When atomic I adsorbed on Co/Si-terminated CoSi(100) precovered with 2.6 acac per nm² (1.56 nm² cell, acac: acetylacetonate) is calculated with r2SCAN+rVV10//rev-vdW-DF2 (remark: the same calculation in rev-vdW-DF2 missed its lab check on clean surfaces; the layer rearranges into a higher form than its reference, and a lower one may exist; the slab's lower magnetic state isn't used), the adsorption energy (negative if bound) is -2.27 eV.

We ran RPBE-D3//r2SCAN+rVV10 on W(CO)₆/Si(111):Cl, with each top-layer Si bonded to a single Cl (adsorbed without dissociation, 0.87/nm²) (remark: not checked against measurements) and found that its adsorption energy (negative if bound) is -0.31 eV.

We ran r2SCAN on a Cu interstitial next to a S-for-O substitution (Cuᵢ–S(O)) in monoclinic HfO₂ (ground-state configuration in each charge state) (remark: the supercell may bias an open shell's anisotropy; not checked against measurements) and found that its lowest principal value of the elastic dipole (positive if it expands the crystal) (charge +2, Fermi level at the valence band top) is 8.2 eV, its middle principal value of the elastic dipole (positive if it expands the crystal) (charge +2, Fermi level at the valence band top) is 13.4 eV and its highest principal value of the elastic dipole (positive if it expands the crystal) (charge +2, Fermi level at the valence band top) is 31.3 eV.

We ran DD-PBE0 on HSE06 geometries on a Rh-for-Si substitution (RhSi) in 3C-SiC (space group F4̄3m, no. 216) (3C polytype, charge -1, spin 1, about Cs symmetry, nucleus: Si with 4 C at 1.87 to 1.90 Å, 3.08 Å from the atom with the most spin, mean of 2 alike) (remark: the ground state is unsure) and found that its net spin on the atom (in its Voronoi cell) is 0.020 electrons.

When interstitial O next to a Ti-for-In substitution (Oᵢ–Ti(In)) in c-In₂O₃ (C1 geometry, q = -1) is calculated with r2SCAN, the bond length O-Ti (at the defect) is 1.787 Å and the net spin moment is 0 μB.

We ran r2SCAN on Ta on Hf's site next to interstitial H in HfZrO4 (space group Pc) (net spin 0 μB at charge 0 and 1 μB at charge -1, in a metastable form at charge -1) and found that its mass-weighted displacement ΔQ between the charge states (0/-1) is 1.47 amu^½ Å and its largest displacement of an atom between the charge states (0/-1) is 0.10 Å.

We ran harmonic transition-state theory on RPBE//rev-vdW-DF2 on the HF* + O* -> OH* + F* step on the Ir(100) slab (remark: no saddle was found on the path) and found that its log10 of the forward rate constant in s⁻¹ (200 °C, per site at unit coverages) is 12.0, its log10 of the forward rate constant in s⁻¹ (300 °C, per site at unit coverages) is 11.7 and its log10 of the forward rate constant in s⁻¹ (400 °C, per site at unit coverages) is 11.5.

We ran HISS on chlorine substituting for oxygen in amorphous indium gallium zinc oxide (In:Ga:Zn = 1:1:4) (site mean) (remark: a learned potential made the glass; not checked against measurements; the sites that gave a value needn't be typical) and found that its Fermi level, counted upwards from the conduction band minimum, at which the ion takes two electrons and parts into a neutral O vacancy and a distant ion (charge +1) is 0.08 eV.

When (303̄1)[12̄10] STGB in hcp Hf is calculated with r2SCAN (remark: not checked against measurements), the work of separation is 3.41 J/m².

We ran transition-state theory on r2SCAN+rVV10 on the reaction CCTBA → CO* + C11H10Co2O5* (dissociative adsorption) on unpassivated Rh(111) surface (surface cell area 0.99 nm²) (remark: this method missed its lab check on barriers; r2SCAN+rVV10's magnetism here may be an artefact) and found that its log10 of the rate constant of crossing the barrier in s⁻¹ (from the adsorbed state, 100 °C) is 11.8 and its log10 of the rate constant of crossing the barrier in s⁻¹ (from the adsorbed state, 200 °C) is 12.1.

When the reaction SiH3Cl(g) → SiH3* + Cl* (dissociative adsorption; SiH3 goes to the Ge atom and Cl to the Sn atom) at the two atoms of one dimer (bare Ge and bare Sn) on 2×1-reconstructed Ge(001), otherwise H-terminated (surface cell area 2.56 nm²) is calculated with r2SCAN+rVV10, the zero-point correction to the activation barrier (from the adsorbed state) is -0.03 eV, the zero-point correction to the transition-state energy (relative to the separated reactants) is 0.00 eV, the zero-point correction to the adsorption energy before reaction is 0.03 eV and the zero-point correction to the reaction energy (from the separated reactants to the product) is 0.00 eV.

When a vacancy of As next to interstitial H in zinc-blende GaAs (space group F-43m) (charge +2, C3v symmetry, atom: the defect's H, with 1 Ga as neighbours) is calculated with r2SCAN, the single-atom (Einstein) wavenumber (stiffest axis, with all other atoms held) is 1631 cm-1, the single-atom (Einstein) wavenumber (middle axis, with all other atoms held) is 516 cm-1 and the single-atom (Einstein) wavenumber (softest axis, with all other atoms held) is 516 cm-1.

We ran r2SCAN on titanium-doped Hf₀.₇₅Zr₀.₂₅O₂ in the polar Pca2_1 phase, Ti on 6.25% of cation sites (all stresses relaxed to zero, one SQS model Hf₂₃Zr₇Ti₂O₆₄, homogeneous (not domain-wall) switching with polar and spacer layers swapped) (remark: not checked against measurements) and found that its energy of the reversed state relative to the start, with the dopants left in place is -1.5 meV per formula unit and its spontaneous polarization (half the charge switched along c) is 50.9 μC/cm².

When an O atom (bonded to 2 In and 2 Zn; 2.87 Å from the defect) at interstitial H (charge -1; as H on metal; nearest metals In at 1.9 Å, In at 2.0 Å, Zn at 2.5 Å, Zn at 2.8 Å and In at 3.0 Å) in amorphous In-Zn oxide (In:Zn = 2:1) is calculated with HSE06 on r2SCAN geometries (remark: such values missed their lab check; a learned potential made the glass; usually not the lowest form at this charge), the quadrupole coupling C_Q of ¹⁷O is -1.77 MHz.

When SrHfO₃ (perovskite, 8 f.u. cell, 1 Ge in place of Hf) (R3̄, cell relaxed at zero pressure) is calculated with HSE06 on r2SCAN+rVV10 geometries (remark: not checked against measurements; functionals give different space groups), the calculated band gap is 5.84 eV.

We ran HSE06 on Mg on Zr's site next to N on O's site in monoclinic ZrO2 (space group P21/c) (charge +2, spin 1/2, on the O site with 3 Zr at a mean 2.09 Å, about C1 symmetry, nucleus: Zr with 7 O at 2.05 to 2.29 Å, 3.09 Å from the atom with the most spin) and found that its quadrupole coupling eQVzz/h of ⁹¹Zr is 16.7 MHz, its field-gradient asymmetry η is 0.79, its net spin on the atom (in its Voronoi cell) is 0.011 electrons, its net s spin on the atom (in its PAW sphere) is 0.003 electrons, its net p spin on the atom (in its PAW sphere) is 0.001 electrons and its net d spin on the atom (in its PAW sphere) is 0.007 electrons.